CSi₇ [R3, #146] (-0.8% biaxial strain parallel to (0001)) was studied in GFN1-xTB (tight binding), where its D(E) averaged from about 0.2 eV below to about 0.2 eV above E_F equals 0.154 states/eV per atom, its ΔE vs. the undeformed cell equals 1.228 meV/atom and its mean in-plane normal stress in the tension-positive convention equals -1.375 GPa.
Cu2Sb-type MnAlGe was studied in DFT-PBE, where its D(E) averaged from about 0.2 eV below to about 0.2 eV above E_F equals 0.472 states/eV per atom, its spin polarisation in the vicinity of the Fermi level equals -18.75 % and its largest local spin magnetic moment μ_spin equals 2.034 μB. Experimentally, it has an ordered moment of 1.7 μB (Cu2Sb type, for Mn, M(I) site).
Within DFT-PBE, FeCoGeSi [P2₁, #4] (biaxially strained by +1.5% in the (001) plane, cell otherwise fixed) (remark: doubtful) is found to have a D(E) averaged from about 0.2 eV below to about 0.2 eV above E_F of 0.352 states/eV per atom and a spin polarisation in the vicinity of the Fermi level of -46.57 %.
Within DFT-PBE, MoGeSi [Cmcm, #63] (-2% biaxial strain parallel to (010)) is found to have a D(E) averaged from about 0.2 eV below to about 0.2 eV above E_F of 0.159 states/eV per atom, a ΔE vs. the undeformed cell of 16.03 meV/atom and a mean in-plane normal stress in the tension-positive convention of -8.958 GPa.
TiCoNiSi₆ [P3m1, #156] (-1% uniaxial deformation along [11̄00]) was studied in DFT-PBEsol (remark: doubtful: the average over energy may be far from the value at the Fermi level itself, and can even change the other way), where its D(E) averaged from about 0.2 eV below to about 0.2 eV above E_F equals 0.251 states/eV per atom.
CsTlH2 [R-3m] was studied in PBE+SOC, where its D(E) averaged from about 0.2 eV below to about 0.2 eV above E_F equals 0.181 states/eV per atom and its mean carrier speed at the Fermi energy equals 6.096 10⁵ m/s.
Within DFT-PBEsol, ScTiInC [P6̄m2, #187] is found to have a D(E) averaged from about 0.2 eV below to about 0.2 eV above E_F of 0.622 states/eV per atom.
In₂GaTl₂Sb₅ [Imm2, #44] was studied in LAK (remark: doubtful), where its D(E) averaged from about 0.2 eV below to about 0.2 eV above E_F equals 0.020 states/eV per atom.
CuMgSe₂ [R3m, #160] (+1% uniaxial deformation along [0001]) was studied in DFT (r2SCAN), where its D(E) averaged from about 0.2 eV below to about 0.2 eV above E_F equals 0.574 states/eV per atom and its mean carrier speed at the Fermi energy equals 3.581 10⁵ m/s.
Within WC, Zr₂Ta₂WRe [C2/m, #12] is found to have a D(E) averaged from about 0.2 eV below to about 0.2 eV above E_F of 0.614 states/eV per atom.
A sheet of Mo2ReS5Se was studied in DFT (LDA) (remark: doubtful), where its D(E) averaged from about 0.2 eV below to about 0.2 eV above E_F equals 0.467 states/eV per atom.
Hf₃CrC₂N₂ [P4mm, #99] (+0.5% biaxial strain parallel to (001)) was studied in DFT-PBE, where its D(E) averaged from about 0.2 eV below to about 0.2 eV above E_F equals 0.239 states/eV per atom, its spin polarisation in the vicinity of the Fermi level equals 20.87 %, its largest local spin magnetic moment μ_spin equals 2.727 μB, its ΔE vs. the undeformed cell equals 0.942 meV/atom and its mean in-plane normal stress in the tension-positive convention equals 2.680 GPa.
Within DFT-PBE, LiAg₂Ge [Fm3̄m, #225] is found to have a D(E) averaged from about 0.2 eV below to about 0.2 eV above E_F of 0.252 states/eV per atom, a mean carrier speed at the Fermi energy of 9.969 10⁵ m/s, a directionally averaged bare plasma frequency of 6.236 eV and a mean ρ_0 × λ over crystal directions of 12.54 10⁻¹⁶ Ω m².
Within DFT-PBE, hexagonal GeSb₂Te₄ (+5.4% shear deformation between [112̄0] and [11̄00]) is found to have a D(E) averaged from about 0.2 eV below to about 0.2 eV above E_F of 0.380 states/eV per atom, a ΔE vs. the undeformed cell of 4.417 meV/atom and a tangential stress of 0.758 GPa.
Within DFT-PBEsol, CdSnHg₂Te₄ [Pmmm, #47] is found to have a D(E) averaged from about 0.2 eV below to about 0.2 eV above E_F of 0.371 states/eV per atom.
RuVO₄ [Cmmm, #65] (constrained to the RuNbO₄ lattice) was studied in DFT-PBEsol (remark: doubtful: the run may have ended in a false, metastable or unconverged electronic or spin state), where its D(E) averaged from about 0.2 eV below to about 0.2 eV above E_F equals 0.972 states/eV per atom and its largest local spin magnetic moment μ_spin equals 0.000 μB.
Within PW91, dhcp Al is found to have a D(E) averaged from about 0.2 eV below to about 0.2 eV above E_F of 0.406 states/eV per atom and a mean carrier speed at the Fermi energy of 13.01 10⁵ m/s.
Within DFT-PBEsol, ZrNb₃Mo₂C₃ [P3m1, #156] is found to have a D(E) averaged from about 0.2 eV below to about 0.2 eV above E_F of 0.501 states/eV per atom.
Within DFT-PBEsol, HfTaN₂ [P6̄m2, #187] (+1.5% uniaxial deformation along [0001]) is found to have a D(E) averaged from about 0.2 eV below to about 0.2 eV above E_F of 0.301 states/eV per atom, a mean carrier speed at the Fermi energy of 5.053 10⁵ m/s, a ΔE vs. the undeformed cell of 3.825 meV/atom and a tension-positive uniaxial stress of 7.887 GPa.
Within LAK, Ti4CN3 [C2/m] (+0.8% uniaxial strain along [100]) is found to have a D(E) averaged from about 0.2 eV below to about 0.2 eV above E_F of 0.349 states/eV per atom.
Within vdW-DF-cx, TaNbS₈ [P422, #89] (+3.6% shear deformation between [100] and [001]) is found to have a D(E) averaged from about 0.2 eV below to about 0.2 eV above E_F of 0.255 states/eV per atom.
Within DFT-PBEsol, WC-type NbN [P6̄m2, #187] (+1.2% shear deformation between [11̄00] and [112̄0]) is found to have a D(E) averaged from about 0.2 eV below to about 0.2 eV above E_F of 0.123 states/eV per atom, a ΔE vs. the undeformed cell of 0.916 meV/atom and a tangential stress of 2.287 GPa.
Within DFT-PBEsol, Ru₂Co₃Ni₃ [P4̄m2, #115] (constrained to the Fe₂Co₃Ni₃ lattice) is found to have a D(E) averaged from about 0.2 eV below to about 0.2 eV above E_F of 1.488 states/eV per atom, a spin polarisation in the vicinity of the Fermi level of -6.91 % and a largest local spin magnetic moment μ_spin of 1.058 μB.
Within DFT-PBEsol, Si₂C₃ [R3m, #160] is found to have a D(E) averaged from about 0.2 eV below to about 0.2 eV above E_F of 0.100 states/eV per atom.
Within DFT-PBEsol, rock-salt LaP [Fm-3m] (-1.5% biaxial strain in the (001) plane) (remark: doubtful) is found to have a D(E) averaged from about 0.2 eV below to about 0.2 eV above E_F of 0.123 states/eV per atom.
Within DFT-PBEsol, FeCoNi [P3m1, #156] is found to have a D(E) averaged from about 0.2 eV below to about 0.2 eV above E_F of 1.017 states/eV per atom, a mean carrier speed at the Fermi energy of 2.617 10⁵ m/s, a spin polarisation in the vicinity of the Fermi level of -68.79 % and a largest local spin magnetic moment μ_spin of 2.656 μB.
LaIrSi3 [I4mm] was studied in r2SCAN+SOC, where its D(E) averaged from about 0.2 eV below to about 0.2 eV above E_F equals 0.290 states/eV per atom.
Within DFT (LDA), Ag₃CuNi₂Sn₂ [P4̄m2, #115] (+0.8% uniaxial deformation along [100]) is found to have a D(E) averaged from about 0.2 eV below to about 0.2 eV above E_F of 0.464 states/eV per atom.
Within DFT-PBEsol, Ir₄Ni₂Ge₃ [Amm2, #38] is found to have a D(E) averaged from about 0.2 eV below to about 0.2 eV above E_F of 0.752 states/eV per atom.
Within rVV10, WMo [Cmmm, #65] (constrained to the TaMo lattice) is found to have a D(E) averaged from about 0.2 eV below to about 0.2 eV above E_F of 0.553 states/eV per atom and a mean carrier speed at the Fermi energy of 6.957 10⁵ m/s.
WVS₂Se₂ [P3m1, #156] (biaxially strained by +3% in the (0001) plane, cell otherwise fixed) was studied in r2SCAN+rVV10, where its D(E) averaged from about 0.2 eV below to about 0.2 eV above E_F equals 0.137 states/eV per atom, its spin polarisation in the vicinity of the Fermi level equals 15.41 % and its largest local spin magnetic moment μ_spin equals 1.145 μB.
InAlGe [P6₃/mmc, #194] was studied in DFT-PBE (remark: doubtful), where its D(E) averaged from about 0.2 eV below to about 0.2 eV above E_F equals 0.413 states/eV per atom.